DFT results

Sc2CuSb [Amm2]
functional: r²SCAN
3d-projected local density of states at the Fermi level per eV per scandium atom: 1.07
3d-projected local density of states at the Fermi level per eV per copper atom: 0.12
5s-projected local density of states at the Fermi level per eV per antimony atom: 0.006
5p-projected local density of states at the Fermi level per eV per antimony atom: 0.065

TiCoZn [#63]
functional: r²SCAN
3d-projected local density of states at the Fermi level per eV per titanium atom: 0.69
3d-projected local density of states at the Fermi level per eV per cobalt atom: 0.48
3d-projected local density of states at the Fermi level per eV per zinc atom: 0.015

Zr₃Ag [#44]
functional: r²SCAN
4d-projected local density of states at the Fermi level per eV per zirconium atom: 1.18
4d-projected local density of states at the Fermi level per eV per silver atom: 0.092

Ba₃TiTa₂O₉ [#2]
functional: r2SCAN+U
5d-projected local density of states at the Fermi level per eV per barium atom: 0.003
3d-projected local density of states at the Fermi level per eV per titanium atom: 0.38
5d-projected local density of states at the Fermi level per eV per tantalum atom: 0.037
2p-projected local density of states at the Fermi level per eV per oxygen atom: 0.006

Nb3NiN [Cmcm]
functional: r²SCAN
4d-projected local density of states at the Fermi level per eV per niobium atom: 1.23
3d-projected local density of states at the Fermi level per eV per nickel atom: 1.11
2p-projected local density of states at the Fermi level per eV per nitrogen atom: 0.093

CuSeS [#31]
functional: r²SCAN
3d-projected local density of states at the Fermi level per eV per copper atom: 0.38
4p-projected local density of states at the Fermi level per eV per selenium atom: 0.52
3p-projected local density of states at the Fermi level per eV per sulfur atom: 0.39

Sr6P2NS [P21/c]
functional: r2SCAN+rVV10
4d-projected local density of states at the Fermi level per eV per strontium atom: 0.25
3p-projected local density of states at the Fermi level per eV per phosphorus atom: 0.070
2p-projected local density of states at the Fermi level per eV per nitrogen atom: 0.035
3p-projected local density of states at the Fermi level per eV per sulfur atom: 0.039

PdF4 [Cmce]
functional: r2SCAN+rVV10
4d-projected local density of states at the Fermi level per eV per palladium atom: 0.60
2p-projected local density of states at the Fermi level per eV per fluorine atom: 0.32

NiAs-type CoSb
functional: r²SCAN
3d-projected local density of states at the Fermi level per eV per cobalt atom: 0.68
5s-projected local density of states at the Fermi level per eV per antimony atom: 0.022
5p-projected local density of states at the Fermi level per eV per antimony atom: 0.23

ZrTi2Ni3PdAs4 [Pm]
functional: r²SCAN
4d-projected local density of states at the Fermi level per eV per zirconium atom: 0.31
3d-projected local density of states at the Fermi level per eV per titanium atom: 0.47
3d-projected local density of states at the Fermi level per eV per nickel atom: 0.19
4d-projected local density of states at the Fermi level per eV per palladium atom: 0.073
4s-projected local density of states at the Fermi level per eV per arsenic atom: 0.005
4p-projected local density of states at the Fermi level per eV per arsenic atom: 0.064

Ba₂₈In₁₁ [#44]
functional: r²SCAN
5d-projected local density of states at the Fermi level per eV per barium atom: 0.38
5s-projected local density of states at the Fermi level per eV per indium atom: 0.010
5p-projected local density of states at the Fermi level per eV per indium atom: 0.66

FeCoPt₂ [#123]
functional: r²SCAN
3d-projected local density of states at the Fermi level per eV per iron atom: 0.41
3d-projected local density of states at the Fermi level per eV per cobalt atom: 0.51
5d-projected local density of states at the Fermi level per eV per platinum atom: 0.19

Sr₂LaAg [#99]
functional: r²SCAN
4d-projected local density of states at the Fermi level per eV per strontium atom: 0.59
5d-projected local density of states at the Fermi level per eV per lanthanum atom: 1.20
4f-projected local density of states at the Fermi level per eV per lanthanum atom: 0.094
4d-projected local density of states at the Fermi level per eV per silver atom: 0.049

CrRh₂Ir [#123]
functional: r²SCAN
3d-projected local density of states at the Fermi level per eV per chromium atom: 0.89
4d-projected local density of states at the Fermi level per eV per rhodium atom: 0.77
5d-projected local density of states at the Fermi level per eV per iridium atom: 0.81

Cu₃Ag [#12]
functional: r²SCAN
3d-projected local density of states at the Fermi level per eV per copper atom: 0.091
4d-projected local density of states at the Fermi level per eV per silver atom: 0.045

Cr₅N₆ [#193]
functional: r²SCAN
3d-projected local density of states at the Fermi level per eV per chromium atom: 0.018
2p-projected local density of states at the Fermi level per eV per nitrogen atom: 0.003